First-principles data

r2SCAN shifted to the HSE06 gap predicts that AgMg2PuO6 (R3) has a refractive index at long wavelengths of 2.58, an electronic permittivity of 6.68, a refractive index at 589 nm of 4.23, a birefringence at long wavelengths of 0.070, a birefringence at 589 nm of 0.874 and an onset of direct absorption at 1 per μm of 2.03 eV. r2SCAN shifted to the HSE06 gap gives NaZn(SO4)F (C2/c) a refractive index at long wavelengths of 1.59, an electronic permittivity of 2.51, a refractive index at 589 nm of 1.60, a birefringence at long wavelengths of 0.013, a birefringence at 589 nm of 0.014 and a Abbe number of 81. r2SCAN shifted to the HSE06 gap predicts that CsKSnO3 (C2/c) has a refractive index at long wavelengths of 1.76, an electronic permittivity of 3.09, a refractive index at 589 nm of 1.79, a birefringence at long wavelengths of 0.051, a birefringence at 589 nm of 0.057 and a Abbe number of 33. r2SCAN shifted to the HSE06 gap predicts that Li4SiO4 (Cmcm) has a refractive index at long wavelengths of 1.59, an electronic permittivity of 2.53, a refractive index at 589 nm of 1.60, a birefringence at long wavelengths of 0.025, a birefringence at 589 nm of 0.026 and a Abbe number of 74. Measurements on Li4SiO4 (P21/m) find a refractive index of 1.6 (single value listed). r2SCAN shifted to the HSE06 gap gives cubic SrF2 a refractive index at long wavelengths of 1.46, an electronic permittivity of 2.13, a refractive index at 589 nm of 1.47, a Abbe number of 110, an onset of direct absorption at 1 per μm of 9.12 eV and a calculated onset above band gap of 0.10 eV. In the lab, it shows a refractive index of 1.438 (single crystal, at 589 nm, undoped, refractometer) and an electronic permittivity of 2.08 (square of refractive index, labelled sodium D line). r2SCAN+rVV10 shifted to the HSE06 gap predicts that C4H20FO4P (I4_1/a) has a refractive index at long wavelengths of 1.53, an electronic permittivity of 2.34, a refractive index at 589 nm of 1.54, a birefringence at long wavelengths of 0.005, a birefringence at 589 nm of 0.005 and a Abbe number of 76. r2SCAN shifted to the HSE06 gap gives BaTa2F12 (P1) a refractive index at long wavelengths of 1.49, an electronic permittivity of 2.21, a refractive index at 589 nm of 1.50, a birefringence at long wavelengths of 0.032, a birefringence at 589 nm of 0.034 and a Abbe number of 71. r2SCAN+rVV10 shifted to the HSE06 gap gives TlAgBiCl6 (C2) a refractive index at long wavelengths of 2.71, an electronic permittivity of 7.34, a refractive index at 589 nm of 1.65, a birefringence at long wavelengths of 1.112, a birefringence at 589 nm of 0.559 and an onset of direct absorption at 1 per μm of 0.88 eV.